Computed values

At the r2SCAN level, magnetoplumbite-type strontium hexagallate shows an elastic tensor component C11 of 348 GPa, an elastic tensor component C12 of 180 GPa, an elastic tensor component C13 of 107 GPa, an elastic tensor component C33 of 306 GPa and an elastic tensor component C44 of 73.4 GPa.
At the r2SCAN level, Pt3AuB (platinum gold boride) (R-3m) shows an elastic tensor component C11 of 325 GPa, an elastic tensor component C12 of 201 GPa, an elastic tensor component C13 of 137 GPa, an elastic tensor component C33 of 330 GPa, an elastic tensor component C44 of 24.4 GPa and an elastic tensor component C14 of -3.6 GPa.
According to r2SCAN, PtCu3 (I4/mmm) has an elastic tensor component C11 of 234 GPa, an elastic tensor component C12 of 161 GPa, an elastic tensor component C13 of 171 GPa, an elastic tensor component C33 of 225 GPa, an elastic tensor component C44 of 86.5 GPa and an elastic tensor component C66 of 81.7 GPa.
At the r2SCAN level, tetragonal copper cadmium germanium selenide shows an elastic tensor component C11 of 86.6 GPa, an elastic tensor component C12 of 55.9 GPa, an elastic tensor component C13 of 53.4 GPa, an elastic tensor component C33 of 79.6 GPa, an elastic tensor component C44 of 34.5 GPa and an elastic tensor component C66 of 36.2 GPa.